DFT results

- Mg3CdTe4 [P-43m], Fe on Mg's site, an ordered alloy: r2SCAN+rVV10 unpaired electron count at charge +1 5, unpaired electron count at charge 0 4, unpaired electron count at charge -1 3, Fe local moment for q = +1 (PAW sphere) 3.67 μB, Fe local moment for q = 0 (PAW sphere) 3.43 μB, Fe local moment for q = -1 (PAW sphere) 2.79 μB
- ordered AlSb0.5As0.5 [P-4m2], substitutional cadmium impurity at the aluminum site, an ordered alloy: r2SCAN+rVV10 unpaired electron count at charge 0 1, unpaired electron count at charge -1 0.0